- hydroxylated monoclinic HfO2(-111), with 2.3 terminal OH and 2.3 bridging OH per nm², reaction O-H* + Cu(acac)2 → O-Cu(acac)* + Hacac (first ligand exchange), 1.31 nm² cell: r2SCAN+rVV10 (remark: crowded by its periodic images) ZPE shift of the forward reaction barrier, from the adsorbed state 0.00 eV, zero-point energy correction to the transition-state energy relative to the separated reactants 0.00 eV
- otherwise H-terminated Ge(001)-(2×1), reaction CH2CH(CH3)2* → H* + CH2C(CH3)2(g) (β-hydride elimination; the group's β H atom goes to the Ge atom that bore the alkyl) at the two atoms of one dimer (Ge-CH2CH(CH3)2 and Ge-H), 2.56 nm² cell: r2SCAN+rVV10 ΔZPE‡ -0.19 eV, change in zero-point energy on reaction to the separated products -0.19 eV
- otherwise H-saturated Si(110), reaction SiCl4(g) → SiCl3* + Cl* (dissociative adsorption) at two top atoms that face each other across a trough (bare Si and bare Si), 1.25 nm² cell: r2SCAN+rVV10 ZPE shift of the forward reaction barrier, from the adsorbed state -0.01 eV, zero-point energy correction to the transition-state energy relative to the separated reactants -0.01 eV, zero-point vibrational contribution to ΔE_ads in the pre-reaction state 0.01 eV, zero-point vibrational contribution to the energy of reaction, with the separated reactants as the zero of energy and the product as the final state 0.04 eV
- bare Si0.5Ge0.5(100) with buckled dimers (p(2×2)), etch step (*Ge)(*GeCl)(*Si)SiCl → (*Ge)(*Si)SiCl2 + *Ge (Cl moving from its neighbour; once the site has reacted with 1 Cl2), 1.22 nm² cell: r2SCAN+rVV10 (remark: one random arrangement of the alloy) zero-point energy correction to the activation energy -0.02 eV, zero-point correction to the reaction energy -0.02 eV
- α-quartz SiO2(10-10) with 7.6 vicinal silanols per nm², etch step (*O)SiF3 + HF(g) + HF(g) → *OH + HF(g) + SiF4(g) (HF breaking the last Si-O back bond, with a second HF as the proton's relay; once the site has reacted with 2 HF), 1.31 nm² cell: r2SCAN+rVV10 (remark: the saddle covers only a later part of the step) zero-point energy term ΔZPE in the reaction barrier from the adsorbed state 0.00 eV, ZPE correction to the transition-state energy relative to the separated reactants 0.16 eV
- clean (111) surface of Ir, reaction RuO4 → RuO3* + O* (dissociative adsorption), 1.02 nm² cell: r2SCAN+rVV10 ZPE shift of the forward reaction barrier, from the adsorbed state -0.02 eV, zero-point energy correction to the transition-state energy relative to the separated reactants -0.01 eV, zero-point vibrational contribution to ΔE_ads in the pre-reaction state 0.01 eV, zero-point vibrational contribution to the energy of reaction, with the separated reactants as the zero of energy and the product as the final state -0.01 eV
- (0001) face of beta-Si3N4 carrying 6.0 NH2 and 6.0 NH groups per square nanometer, etch step (*N)2(*NH)Si(OH) + H2O(g) + NH3(g) → (*N)2Si(OH)2···*NH2 + NH3(g) (H2O adding across the Si-N back bond (to *NH), with NH3 as the proton's relay), 1.50 nm² cell: r2SCAN+rVV10 (remark: the saddle covers only a later part of the step) zero-point energy term ΔZPE in the reaction barrier from the adsorbed state -0.02 eV, ZPE correction to the transition-state energy relative to the separated reactants 0.14 eV
- hydroxylated hexagonal La2O3(0001), with 10.0 OH per nm², reaction O-H* + AlEt3 → O-AlEt2* + C2H6 (first ligand exchange), 1.20 nm² cell: r2SCAN+rVV10 ZPE shift of the forward reaction barrier, from the adsorbed state -0.06 eV, zero-point energy correction to the transition-state energy relative to the separated reactants -0.04 eV, zero-point vibrational contribution to ΔE_ads in the pre-reaction state 0.02 eV, zero-point energy correction to the reaction energy from the separated reactants to the separated products 0.05 eV